First-principles data

With r2SCAN+rVV10, we obtain for a bilayer of α-In2Se3-type In2S3 (fourfold side down) on α-In2Se3-type In2S3 (fourfold side up) in AcBbA BcCaB stacking (sites lettered from the bottom, anions in capitals, doped by two symmetric gates, carriers at 300 K, atoms held fixed) (remark: not checked against measurements) a carrier density in layer 1 from the bottom normalized to the total of 3×10¹³ holes/cm² of 0.51, a carrier density in layer 2 from the bottom normalized to the total of 3×10¹³ holes/cm² of 0.49, a carrier density in layer 1 from the bottom normalized to the total of 1×10¹³ holes/cm² of 0.54, a carrier density in layer 2 from the bottom normalized to the total of 1×10¹³ holes/cm² of 0.46, a carrier density in layer 1 from the bottom normalized to the total of 0.3×10¹³ holes/cm² of 0.59 and a carrier density in layer 2 from the bottom normalized to the total of 0.3×10¹³ holes/cm² of 0.41.